Calculated properties

amorphous InGaZnO₄ slab bearing 6.9 OH per square nanometer of surface, band of the In-O stretch of OH bonded to Ga and In (mixed with the skeletal bend at OH bonded to Ga and In; skeletal bend at Mo bonded to Cl and four O; one mode per cell) at the reacting site before the step O-MoO2Cl* + H2O → O-MoO2(OH)* + HCl (earlier: MoO2Cl2 binds at O-H and loses Cl as HCl), cell area 1.2 nm² by GGA-PBEsol (remark: one small patch, and a learned potential made the glass) => mean length of the stretching bonds 2.173 Å
Q³ α-cristobalite SiO₂(101) surface (4.9 SiOH nm⁻²), band of the O-H stretch of weakly hydrogen-bonded OH bonded to Si (the lower in wavenumber of 2 such; 2 modes per cell) at the reacting site before the step O-H* + Mo(NMe2)4 → O-Mo(NMe2)3* + HNMe2, cell area 1.6 nm² by r2SCAN+rVV10 => mean length of the stretching bonds 0.968 Å, Cartesian force constant between the bond's two atoms (along the bond) 47.1 eV/Å², hydrogen-bond length from H to O 2.30 Å
(001)-oriented silicon (2×1 surface, bare apart from the active site), band of the Si-H stretch of SiH bonded to two Ge and Si (one mode per cell) at the reacting site after the step SiH2* → SiH* + H* (bridging neighbouring atoms of two dimers in one row (Ge and Ge)), cell area 2.4 nm² by GGA-PBEsol (remark: the product may have lower forms) => mean length of the stretching bonds 1.527 Å
dimerized 2×1 (100) surface of Si₀.₅Ge₀.₅ with one hydrogen atom chemisorbed on each dimer atom, band of the symmetric C-H stretch of CH2 bonded to C and N (one mode per cell) at the reacting site after the step Si-H* + Hf(NEtMe)4 → Si-Hf(NEtMe)3* + HNEtMe, cell area 1.2 nm² by r2SCAN+rVV10 (remark: one random arrangement of the alloy; the product may have lower forms) => mean length of the stretching bonds 1.105 Å, Cartesian force constant between the bond's two atoms (along the bond) 26.5 eV/Å²
β-Si₃N₄(0001) with NH₂ and NH coverages of 6.0 and 6.0 nm⁻², band of the N-H stretch of weakly hydrogen-bonded NH2 bonded to Si (one mode per cell) at the reacting site before the step N-HfCl2(NH2)* + NH3 → N-HfCl(NH2)2* + HCl (earlier: HfCl4 binds at N-H and loses Cl as HCl, then NH3 replaces the grafted group's Cl with NH2, releasing HCl), cell area 1.5 nm² by rev-vdW-DF2 => mean length of the stretching bonds 1.031 Å
bare W(110), band of the W-O stretch of O bonded to Mo and three W (mixed with the Mo-O stretch of O bonded to Mo and three W; the 2nd highest in wavenumber of 3 such; 2 modes per cell) at the reacting site after the step MoO2Cl* → MoO2* + Cl* (earlier: MoO2Cl2 dissociates at its bond to Cl), 1.1 nm² cell by rev-vdW-DF2 (remark: other bonds also changed, which the equation doesn't show; the product may have lower forms) => mean length of the stretching bonds 2.148 Å
bare β-Ga2O3(010), band of the symmetric Mo-O stretch of O bonded to Ga and Mo (mixed with the Ga-O stretch of O bonded to Ga and Mo; one mode per cell) at the reacting site after the step MoO2Cl2 → MoO2Cl* + Cl*, 1.4 nm² cell by rev-vdW-DF2 (remark: other bonds also changed, which the equation doesn't show; the product may have lower forms) => mean length of the stretching bonds 1.810 Å
AlN(10-10), with one OH on each top Al and one H on each top N, band of the O-H stretch of weakly hydrogen-bonded OH bonded to Al (4 modes per cell) at the reacting site before the step O-H* + HfCl4 → O-HfCl3* + HCl, 0.9 nm² cell by r2SCAN+rVV10 => mean length of the stretching bonds 0.965 Å, Cartesian force constant between the bond's two atoms (along the bond) 48.5 eV/Å², hydrogen-bond length from H to O 2.35 Å
hydroxylated monoclinic HfO2(-111), with 2.3 terminal OH and 2.3 bridging OH per nm², band of the symmetric C-H stretch of CH2 bonded to two C (mixed with the symmetric C-H stretch of CH3 bonded to C; one mode per cell) at the reacting site after the step O-H* + Si(nPr)Cl3 → O-Si(nPr)Cl2* + HCl, 1.3 nm² cell by GGA-PBEsol (remark: the product may have lower forms) => mean length of the stretching bonds 1.106 Å
OH-terminated monoclinic ZrO₂(1̄11) (4.5 bridging OH nm⁻²), band of the O-H stretch of OH bonded to Hf and Zr (one mode per cell) at the reacting site after the step O-HfCl3* + H2O → O-HfCl2(OH)* + HCl (earlier: HfCl4 binds at O-H and loses Cl as HCl), cell area 1.3 nm² by r2SCAN+rVV10 (remark: the product may have lower forms) => mean length of the stretching bonds 0.966 Å, Cartesian force constant between the bond's two atoms (along the bond) 47.4 eV/Å²
bare (0001)-oriented Ru, band of the antisymmetric C-H stretch of CH3 bonded to C (3 modes per cell) at the reacting site after the step AlMe2(OiPr) → AlMe(OiPr)* + Me*, cell area 1.0 nm² by r2SCAN+rVV10 (remark: the product may have lower forms) => mean length of the stretching bonds 1.093 Å, Cartesian force constant between the bond's two atoms (along the bond) 29.9 eV/Å²
bare (110)-oriented Mo, band of the antisymmetric C-H stretch of CH3 bonded to Si (2 modes per cell) at the reacting site before the step Cl* + SiMe3* → SiMe3Cl (earlier: SiMe3Cl dissociates at its bond to Cl), cell area 1.1 nm² by r2SCAN+rVV10 => mean length of the stretching bonds 1.093 Å, Cartesian force constant between the bond's two atoms (along the bond) 30.3 eV/Å²
hydroxylated α-Al2O3(0001), with 15.3 bridging OH per nm², band of the C-H stretch of CH2 bonded to two C (the lower in wavenumber of 2 such; one mode per cell) at the reacting site after the step Ru(chd)(CO)3 → Ru(chd)(CO)2* + CO (chd = 1,3-cyclohexadiene), 1.4 nm² cell by rev-vdW-DF2 (remark: the product may have lower forms) => mean length of the stretching bonds 1.107 Å
bare (111)-oriented Ir, band of the Ir-H stretch of IrH bonded to 9 Ir (one mode per cell) at the reacting site after the step Pt(MeCp)Me3 → C9H15Pt* + H* (Pt(MeCp)Me3 dissociates at a C-H bond of the ring's methyl), cell area 1.0 nm² by r2SCAN+rVV10 (remark: the product may have lower forms) => mean length of the stretching bonds 1.593 Å, Cartesian force constant between the bond's two atoms (along the bond) 16.3 eV/Å²
pristine GaN(101̄0), band of the Ga-Cl stretch of Cl bonded to Ga (one mode per cell) at the reacting site after the step MoO2Cl2 → MoO2Cl* + Cl*, cell area 1.0 nm² by rev-vdW-DF2 (remark: the product may have lower forms) => mean length of the stretching bonds 2.168 Å
bare (111)-oriented Au, band of the Au-Si stretch of Si bonded to Au and three C (mixed with the skeletal bend at Si bonded to Au and three C; one mode per cell) at the reacting site after the step SiMe3(NMe2) → SiMe3* + NMe2*, cell area 1.2 nm² by r2SCAN+rVV10 (remark: the real surface's full reconstruction is left out; the product may have lower forms) => mean length of the stretching bonds 2.401 Å, Cartesian force constant between the bond's two atoms (along the bond) 6.0 eV/Å², share of the named motion in the band 50 %